Within DFT-PBEsol, the (1 1 1) facet of YSc3O6 [Ia-3] is found to have a specific surface energy of 1.0 J/m².
Within DFT (r2SCAN), the (0 1 0) facet of La3Ga8 [Immm] is found to have a specific surface energy of 1.1 J/m².
Within DFT (r2SCAN), the (102) surface of AuNpN [P4/nmm] is found to have a specific surface energy of 0.9 J/m².
Within DFT (r2SCAN), the (1 0 2) facet of ZrCuGe2 [P4/nmm] is found to have a specific surface energy of 1.5 J/m².
The (114) surface of MnNi2 [I41/amd] was studied in DFT (r2SCAN), where its specific surface energy equals 2.2 J/m².
The (1 1 1) facet of Fe8Co2Ga [C2/m] was studied in DFT (r2SCAN), where its specific surface energy equals 2.5 J/m².
Within DFT (r2SCAN), the (01-13) facet of Hf3Rh2C2 [P-3m1] is found to have a specific surface energy of 1.6 J/m².
Within DFT (r2SCAN), the (0 1 1) facet of Hf4GaC2 [Cmcm] is found to have a specific surface energy of 2.3 J/m².
The (01-15) facet of ZnAlSbTe [R3m] was studied in DFT (r2SCAN) (remark: may be polar), where its specific surface energy equals 0.7 J/m².
The (1 0 1) facet of Cu3GeTe4 [I-42m] was studied in r²SCAN+rVV10, where its specific surface energy equals 0.6 J/m².
Within DFT (r2SCAN), the (1 5 0) facet of Hf3AlC [Cmcm] is found to have a specific surface energy of 2.2 J/m².
The (331) surface of zinc-blende GaBi [F-43m] was studied in r²SCAN+rVV10, where its specific surface energy equals 0.6 J/m².